{"compound": "larnite (dicalcium silicate)", "experiment": "density = 3.28 g/cm³ (β, 293 K)", "method": "HSE06", "theoretical smallest direct gap [eV]": 6.58, "ρ [g/cm3]": 3.31, "energy above the convex hull of competing phases [meV/atom]": 34}
{"compound": "ZrCaSi₂O₇", "space_group": "C2", "experiment": "density = 3.624 g/cm³ (gittinsite, calculated from cell, X-ray)", "method": "HSE06", "theoretical smallest direct gap [eV]": 6.64, "ρ [g/cm3]": 3.64, "energy above the convex hull of competing phases [meV/atom]": 3}
{"compound": "MgLuO₂F", "space_group": "P6₃/mmc", "method": "HSE06", "theoretical smallest direct gap [eV]": 5.22, "ρ [g/cm3]": 6.65, "energy above the convex hull of competing phases [meV/atom]": 86}
{"compound": "CuNaCl₂", "space_group": "R3̄m", "method": "HSE06", "theoretical smallest direct gap [eV]": 4.91}